First-principles data

amorphous InGaZnO4, O atom (bonded to 1 In and 2 Ga; 3.35 Å from the defect) at an O vacancy holding one H (charge +1; as H on metal; the missing O was bonded to 1 In, 1 Ga and 2 Zn; nearest metals Ga at 1.9 Å, In at 2.3 Å, Zn at 2.6 Å, Zn at 3.1 Å and In at 3.6 Å) | r2SCAN (remark: such values missed their lab check; a learned potential made the glass; includes a lasting rearrangement of the glass) | C_Q (e²qQ/h) of ¹⁷O: 4.13 MHz | electric field gradient asymmetry parameter: 0.67